Be2Li3NaTe2S2 (Cm, #8) was studied in optB88-vdW (remark: doubtful: it includes the strain energy of another functional's geometry), where its energy of mixing from NaLi3Be2S4 and NaLi3Be2Te4 in the Cm structure equals 19.64 meV/atom.
Within hybrid DFT (HSE06), NaLi3Be2TeS3 (Cm) (remark: doubtful: the cell and its end members may not have kept one structure) is found to have an energy of mixing from NaLi3Be2S4 and NaLi3Be2Te4 in the Cm structure of 13.73 meV/atom.